1. aluminum nitride, As at the N position, charge +2, spin 1, about Cs symmetry, nucleus: Al with 3 N at 1.84 to 1.86 Å and 1 As at 2.31 Å, 2.31 Å from the atom with the most spin: r²SCAN on HSE06 geometries ²⁷Al quadrupolar coupling constant 10.5 MHz, net unpaired spin inside the atomic Voronoi polyhedron 0.018 electrons
2. theta-aluminum oxide, complex formed by an Al vacancy and an O vacancy, charge +2, spin 3/2, on the Al site with 4 O at a mean 1.77 Å and the O site with 3 Al at a mean 1.83 Å, about Cs symmetry, nucleus: Al with 6 O at 1.85 to 1.93 Å, part of the defect, 3.52 Å from the atom with the most spin: HSE (remark: the ground state is unsure) ²⁷Al quadrupolar coupling constant -6.75 MHz, η$_{EFG}$ 0.45, net unpaired spin inside the atomic Voronoi polyhedron -0.020 electrons, N$_{s}$↑ − N$_{s}$↓ in the atom's PAW sphere -0.007 electrons, p contribution to the site's PAW-sphere spin magnetisation -0.011 electrons, d-orbital spin population in the atom's PAW sphere -0.003 electrons